Calculated properties

Q: What does vdW-DF2 give for MoF$_{6}$ adsorbed on the bare (110) facet of W (non-dissociative adsorption, θ = 0.88 nm⁻²) (remark: partly dissociated, with a bond stretched by over 18%; at best metastable, as a reacted form is lower in r2SCAN+rVV10)?
A: The shortest interfacial F-W bond, adsorbate F to substrate W is 2.07 Å.